DFT results

formula; symmetry; system; theory; remark; CBM effective mass [m0]
Al2AsP; P3m1; 1 + 1 superlattice; LDA; doubtful; 0.32